Calculated properties

Calculations on RbAu3S2 (P-3m1, no. 164) with r2SCAN+rVV10 yield a highest phonon frequency of 343 cm-1, a highest longitudinal phonon frequency at gamma of 342 cm-1, a mean phonon frequency of 137 cm-1, a Debye temperature of the mean phonon frequency of 262 K, a widest phonon gap of 171 cm-1 and a zero point energy of 25.4 meV/atom.
With r²SCAN, we obtain for Cu2Ge3O8 (C2/m, no. 12) a highest phonon frequency of 750 cm-1, a mean phonon frequency of 400 cm-1, a Debye temperature of the mean phonon frequency of 768 K, a widest phonon gap of 0 cm-1, a zero point energy of 74.5 meV/atom and an isochoric specific heat at 298 K of 0.496 J/(g K).
With r²SCAN, we obtain for Fe2NiSi (F-43m) a highest phonon frequency of 348 cm-1, a mean phonon frequency of 242 cm-1, a Debye temperature of the mean phonon frequency of 464 K, a widest phonon gap of 0 cm-1, a zero point energy of 44.9 meV/atom and an isochoric specific heat at 298 K of 0.446 J/(g K).
With r²SCAN, we obtain for BaUO4 (Pbcm, no. 57) a highest phonon frequency of 812 cm-1, a highest longitudinal phonon frequency at gamma of 812 cm-1, a mean phonon frequency of 282 cm-1, a Debye temperature of the mean phonon frequency of 541 K, a widest phonon gap of 62 cm-1 and a zero point energy of 52.4 meV/atom.
With r2SCAN+rVV10, we obtain for spinel Tm2MgSe4 a highest phonon frequency of 293 cm-1, a highest longitudinal phonon frequency at gamma of 293 cm-1, a mean phonon frequency of 144 cm-1, a Debye temperature of the mean phonon frequency of 277 K, a widest phonon gap of 34 cm-1 and a zero point energy of 26.8 meV/atom.
With r²SCAN, we obtain for NbRhSn (F-43m) a highest phonon frequency of 263 cm-1, a highest longitudinal phonon frequency at gamma of 263 cm-1, a mean phonon frequency of 174 cm-1, a Debye temperature of the mean phonon frequency of 333 K, a widest phonon gap of 0 cm-1 and a zero point energy of 32.3 meV/atom.
With r2SCAN+rVV10, we obtain for BaZnMnSe3 (Cmcm) a highest phonon frequency of 243 cm-1, a highest longitudinal phonon frequency at gamma of 242 cm-1, a mean phonon frequency of 123 cm-1, a Debye temperature of the mean phonon frequency of 235 K, a widest phonon gap of 0 cm-1 and a zero point energy of 22.8 meV/atom.
Calculations on KInBr4 (Pnna, no. 52) with r2SCAN+rVV10 yield a highest phonon frequency of 252 cm-1, a highest longitudinal phonon frequency at gamma of 252 cm-1, a mean phonon frequency of 101 cm-1, a Debye temperature of the mean phonon frequency of 195 K, a widest phonon gap of 57 cm-1 and a zero point energy of 18.9 meV/atom.
With r²SCAN, we obtain for SmRhSn (P-62m) a highest phonon frequency of 193 cm-1, a mean phonon frequency of 112 cm-1, a Debye temperature of the mean phonon frequency of 216 K, a widest phonon gap of 11 cm-1, a zero point energy of 20.9 meV/atom and an isochoric specific heat at 298 K of 0.196 J/(g K).
With r2SCAN+rVV10, we obtain for mitrofanovite Pt3Te4 (R-3m) a highest phonon frequency of 181 cm-1, a mean phonon frequency of 126 cm-1, a Debye temperature of the mean phonon frequency of 242 K, a widest phonon gap of 0 cm-1, a zero point energy of 23.4 meV/atom and an isochoric specific heat at 298 K of 0.154 J/(g K).
With r²SCAN, we obtain for Al2CO (I-42d) a highest phonon frequency of 944 cm-1, a highest longitudinal phonon frequency at gamma of 944 cm-1, a mean phonon frequency of 476 cm-1, a Debye temperature of the mean phonon frequency of 912 K, a widest phonon gap of 139 cm-1 and a zero point energy of 88.5 meV/atom.
With r²SCAN, we obtain for CaIn2O4 (Fd-3m) a highest phonon frequency of 600 cm-1, a mean phonon frequency of 315 cm-1, a Debye temperature of the mean phonon frequency of 605 K, a widest phonon gap of 0 cm-1, a zero point energy of 58.6 meV/atom and an isochoric specific heat at 298 K of 0.423 J/(g K).
Calculations on ErCu2Ge2 (I4/mmm) with r²SCAN yield a highest phonon frequency of 286 cm-1, a mean phonon frequency of 151 cm-1, a Debye temperature of the mean phonon frequency of 290 K, a widest phonon gap of 37 cm-1, a zero point energy of 28.1 meV/atom and an isochoric specific heat at 298 K of 0.269 J/(g K).
With r²SCAN, we obtain for WC-type MoN a highest phonon frequency of 583 cm-1, a mean phonon frequency of 323 cm-1, a Debye temperature of the mean phonon frequency of 620 K, a widest phonon gap of 0 cm-1, a zero point energy of 60.1 meV/atom and an isochoric specific heat at 298 K of 0.365 J/(g K).
Calculations on TiPtSi (Pnma, no. 62) with r²SCAN (remark: may be too low, without LO-TO splitting) yield a highest phonon frequency of 449 cm-1.
With r²SCAN, we obtain for CsCu3O2 (P-3m1, no. 164) a highest phonon frequency of 640 cm-1, a highest longitudinal phonon frequency at gamma of 640 cm-1, a mean phonon frequency of 249 cm-1, a Debye temperature of the mean phonon frequency of 478 K, a widest phonon gap of 214 cm-1 and a zero point energy of 46.3 meV/atom.